Simulation summary

* RbI (rubidium iodide) (#87): rev-vdW-DF2 net magnetic moment 0.00 μB/atom
* Pt9Cu3B5 (P-62m): r²SCAN net magnetic moment 0.00 μB/atom
* Bi2O3 (P21/m): r²SCAN+rVV10 net magnetic moment 0.00 μB/atom
* Li3Mn4O8 (R-3m): r²SCAN+U net magnetic moment 0.60 μB/atom
* Li(NH3)Cl (Cmc21): r²SCAN+rVV10 net magnetic moment 0.00 μB/atom
* MgFeGe (magnesium iron germanide) (#62): r²SCAN net magnetic moment 0.00 μB/atom
* ZrWC2 (R-3m): r²SCAN net magnetic moment 0.00 μB/atom
* intermetallic Gd2Al7 (#74): r²SCAN net magnetic moment 0.00 μB/atom
* K2LiCrBr6 (potassium lithium chromium bromide) (#164): r²SCAN+rVV10 net magnetic moment 0.00 μB/atom
* Pb2GeSiO6 (#148): r²SCAN+rVV10 net magnetic moment 0.00 μB/atom
* BaFe3O6 (C2/m): r²SCAN+U net magnetic moment 0.00 μB/atom
* Nb3In (Pm-3n): r²SCAN net magnetic moment 0.00 μB/atom